At the RPBE on rescaled r2SCAN geometries level, the B-O pair (interstitial B and interstitial O) in Mo (space group Im-3m) (108-site supercell) (remark: not checked against measurements; the interaction reaches far, so further shells and periodic images may matter) shows a binding energy of the lowest-energy configuration found (positive = attractive) of 0.477 eV.